Calculated properties

Zr₄WZn₃ (P4/mmm) by r²SCAN => N(E) within ~0.2 eV of EF 0.597 states/eV per atom
NiCu2Al (R3m), (11-20) surface, 6.5 Å film by HSE06 => N(E) within ~0.2 eV of EF 0.274 states/eV per atom
MgRhSb (F4̄3m) by HISS => N(E) within ~0.2 eV of EF 0.445 states/eV per atom, average Fermi velocity 9.515 10⁵ m/s
(010) MgPd₆Ag₅ surface (Cmmm), 6.0-Å-thick slab by MS0 (remark: doubtful) => N(E) within ~0.2 eV of EF 0.591 states/eV per atom
(112̄0) CrRh₃ surface (P6̄m2), 4.0-Å-thick slab by HSE06 => N(E) within ~0.2 eV of EF 0.683 states/eV per atom
(112̄0) Hf₂PSe surface (R3m), 7.2-Å-thick slab by vdW-DF3-opt2 => N(E) within ~0.2 eV of EF 0.637 states/eV per atom
WMoVSe₆ (Cm) by r2SCAN+D3(BJ) => N(E) within ~0.2 eV of EF 0.115 states/eV per atom, spin polarization around the Fermi energy -53.30 %, maximum spin magnetic moment on a single atom 0.913 μB
Ru3Ga2Al, (010) film, about 13 Å thick ({110} on the underlying cubic axes), with In for the outermost Ga by HSE06 => N(E) within ~0.2 eV of EF 0.720 states/eV per atom
(110) Ti₃RhZn₂ surface (P4mm), 4.4-Å-thick slab by r²SCAN => N(E) within ~0.2 eV of EF 1.113 states/eV per atom
(001) MgScZn₃ surface (Cmcm), 4.3-Å-thick slab by HSE06 => N(E) within ~0.2 eV of EF 0.571 states/eV per atom
LaRhPdP₂, (100) surface slab, film thickness ~8 Å, plane indexed on the ordered lattice by vdW-DF3-opt2 => N(E) within ~0.2 eV of EF 0.607 states/eV per atom
(0001) La₂Pd₆B surface (R3̄m), 15.4-Å-thick slab by HSE06 => N(E) within ~0.2 eV of EF 0.224 states/eV per atom
ordered Sn₀.₅Ge₀.₅ (P6₃/mmc) by r²SCAN => N(E) within ~0.2 eV of EF 0.020 states/eV per atom
V2RhC (P63/mmc), (11-20) surface, 7.1 Å film by LDA => N(E) within ~0.2 eV of EF 0.904 states/eV per atom
YPt₂Cu₂ (I4/mmm) by r²SCAN => N(E) within ~0.2 eV of EF 0.314 states/eV per atom
GdCrO₄, (110) surface slab, approximately 10 Å thick, with Se on the outermost O sites by HSE06 => N(E) within ~0.2 eV of EF 0.164 states/eV per atom, spin polarization around the Fermi energy 4.71 %, maximum spin magnetic moment on a single atom 6.945 μB